{"compound": "near-interface Ga dangling bond with three N back-bonds at SiO₂ on both polar faces of Al₀.₂₅Ga₀.₇₅N", "system": "0.6 Å into the Al0.25Ga0.75N from interface 1, the metal face, (0001), of Al0.25Ga0.75N against SiO2, total charge 0, reaction: among the atoms of Ga-Cl + H2O, a step that breaks Al-Cl and forms Al-O", "method": "HSE06 + transition-state theory with a kT/h prefactor", "remark": "one path at one site in one model; a more direct path may be much lower; the reactants have a lower arrangement; not checked against measurements", "log10 k_fwd [s⁻¹] at 125 °C": 8.9, "log10 k_fwd [s⁻¹] at 400 °C": 10.8}